Computed values

formula, space group, method, remark, ΔHf [eV/atom]
In5GaAs4Sb2, C222, r²SCAN, -, -0.32
LaYC4, Cmmm, PET-OMat-S (machine-learned potential), -, -0.22
In3GaTe10, Cm, DFT-LDA, doubtful: it includes the strain energy of another functional's geometry, -0.17
YMn2Sn2, I4/mmm, PET-OMat-S (machine-learned potential), not the ground state, -0.17
Gd2Ni2Si5Ge, Amm2, PET-OMat-S (machine-learned potential), -, -0.61
W2Ru5Ag, Amm2, PET-OMAD-S (machine-learned potential), -, 0.12
SrSn4Se5, Immm, rev-vdW-DF2, doubtful: it includes the strain energy of another functional's geometry, -0.80
cubic antiperovskite Sr3SiO, Pm-3m, BEEF-vdW, -, -1.34